{"formula": "SiH2I2 adsorbed on Si-terminated CoSi2(111) precovered with 2.7 Me-amd per nm²", "case": "1.49 nm² cell, Me-amd: N,N'-dimethylacetamidinate", "xc": "rev-vdW-DF2", "remark": "the layer has a lower arrangement that the search missed", "maximum I–Si bond distance in the adsorbate [Å]": 2.52, "d_Si–H of the adsorbed species [Å]": 1.50}